Simulation summary

Task: estimate the r2SCAN result for tetragonal Ga3Pt4Ca2Sb (P-4m2).
Answer: average QTAIM charge of Ca 1.48 e, average QTAIM charge of Pt -1.23 e, average QTAIM charge of Ga 0.53 e and average QTAIM charge of Sb 0.37 e

Task: estimate the r2SCAN result for trigonal Sn2Zn2Au4Ca3 (P-3m1).
Answer: total DOS at the Fermi energy calculated with SOC 0.47 per eV per atom

Q: What does r2SCAN give for tetragonal Mn5Mo2SiB2 (P4/mbm)?
A: The Mo 4d PDOS at E_F (states/eV/Mo atom) is 0.91, the Mn 3d PDOS at E_F (states/eV/Mn atom) is 0.78, the Si 3p PDOS at E_F (states/eV/Si atom) is 0.19 and the B 2p PDOS at E_F (states/eV/B atom) is 0.14.

Q: What does r2SCAN give for monoclinic Ag2KPSeS3 (Cm)?
A: The compression modulus is 39 GPa.